First-principles data

We ran r2SCAN meta-GGA on VNi2Pb (P21/m) and found that its theoretical band gap is 0.00 eV. We ran DFT-LDA on a two-dimensional structure of ScSbSe<sub>3</sub> and found that its hole mass (harmonic mean over directions) is 0.385 m_e. When Cu<sub>4</sub>Lu<sub>3</sub>YC<sub>4</sub> (Pmm2) is calculated with r2SCAN meta-GGA, the volume is 15.0 Å³/atom. We ran r2SCAN meta-GGA on GaSb<sub>4</sub>P<sub>2</sub>As<sub>3</sub> (R3m) and found that its theoretical band gap is 0.00 eV. We ran rev-vdW-DF2 on TiHf<sub>2</sub>S<sub>2</sub>Se<sub>4</sub> (P-3m1) and found that its volume is 22.7 Å³/atom. When ZrMoWO8 (Cm) (+0.75% uniaxial strain along [010]) is calculated with DFT (PBEsol), the mean electron effective mass is 0.83 m_e. When ordered Sb<sub>2</sub>S<sub>1.5</sub>SeTe<sub>0.5</sub> (P3m1) (ε_[1-100] = -1.5%, uniaxial) is calculated with HSE06+D3, the theoretical band gap is 0.67 eV. When MoSi2 (P4/mmm) (on the lattice of FeSi2) is calculated with DFT (PBEsol), the mean distance to the nearest neighbour is 2.217 Å and the mean distance from the Mo site to its 8 nearest neighbours is 2.410 Å. We ran HSE06 hybrid DFT on MgCdZn4Te6 (P3m1) and found that its formation energy is -0.66 eV/atom. When FeCeGe<sub>2</sub> (Cmcm) is calculated with PET-OMat-S (machine-learned potential) (remark: without LO-TO splitting), the highest zone-center phonon frequency is 297 cm-1. We ran vdW-DF-C09 on MnSi (P213) (on the lattice of WSi) and found that its density of states within about 0.2 eV of the Fermi level is 0.482 states/eV per atom, its spin polarisation near the Fermi level is -34.45 % and its largest spin moment on one atom is 2.219 μB. Experimentally, unstrained MnSi (B20, P213) has an ordered moment of 0.4 μB (for Mn, approximate, low-temperature helical phase). When ordered OsSbTe<sub>0.5</sub>S<sub>0.5</sub> (P-1) (ε_[010] = -3.6%, uniaxial) is calculated with r2SCAN meta-GGA, the volume is 20.3 Å³/atom. When Hg<sub>4</sub>ZnBeS<sub>2</sub>Se<sub>4</sub> (Cm) is calculated with PET-OMat-S (machine-learned potential), the lowest optical phonon at the zone centre (negative if imaginary) is 24.76 cm⁻¹. We ran DFT (PBEsol) on Fe<sub>2</sub>CuInTe<sub>4</sub> (I-42m) and found that its density is 6.111 g/cm³, its mean distance to the nearest neighbour is 2.574 Å, its lattice constant a is 6.044 Å, its lattice constant c is 11.91 Å and its mean distance from the Te site to its 4 nearest neighbours is 2.611 Å. When BaCd<sub>3</sub>O<sub>4</sub> (Cmmm) is calculated with MACE-MPA-0 (machine-learned potential), the volume is 15.5 Å³/atom. When C<sub>10</sub>H<sub>10</sub>O<sub>2</sub>S<sub>2</sub> (C2/c) (ε<sub>biax</sub> = +1.5% in the (010) plane) is calculated with r2SCAN+D3(BJ), the theoretical smallest direct gap is 3.805 eV.